When rhombohedral Y3Pd2Al7 [R-3m, #166] (-1% strain applied along the [0001] axis) is calculated with rMS-RPBEl, the volume is 19 Å3/atom.
We ran PET-OMAD-S (machine-learned potential) on triclinic BeAg2SiS4 [P1, #1] and found that its volume is 19 Å3/atom.
We ran r²SCAN on tetragonal Sn5Se4Te [I4/mmm, #139] and found that its volume is 28 Å3/atom.
When orthorhombic La4Au3Pb [Pmm2, #25] is calculated with r²SCAN, the volume is 29 Å3/atom.
When tetragonal Mn7CuN2 [P4/mmm, #123] is calculated with r²SCAN, the volume is 12 Å3/atom.
We ran r²SCAN on ZrPtPb [F-43m] and found that its volume is 23 Å3/atom.
We ran r2SCAN+D3(BJ) on hexagonal Ti2GaN [P6_3/mmc, #194] (+2.25% strain applied along the [0001] axis) and found that its volume is 13 Å3/atom.
We ran LDA on tetragonal Ti2MnIn [P4/mmm, #123] (at a pressure of 8 GPa) and found that its volume is 14 Å3/atom.